First-principles data

AFQMC run on Na₂GeN₂ in I4/mmm finished: cohesive energy = 3.125 eV/atom